DFT results

| compound | system | method | remark | d_avg of the bonds involved in the stretching mode [Å] | Cartesian interatomic force constant along the bond [eV/Å²] | contrib. of named motion to band [%] |
|---|---|---|---|---|---|---|
| amorphous SiO2 surface with 4.1 OH groups per nm² | band of the C-C stretch of CH3 bonded to C (mixed with the N-C stretch of CH3 bonded to N; the higher in wavenumber of 2 such; one mode per cell) at the reacting site before the step O-H* + O-Hf(NEtMe)3* → (O)2Hf(NEtMe)2* + HNEtMe (earlier: Hf(NEtMe)4 binds at O-H and loses NEtMe as HNEtMe), 1.5 nm² cell | r²SCAN+rVV10 | one small patch, and a learned potential made the glass | 1.516 | 19.4 | 42 |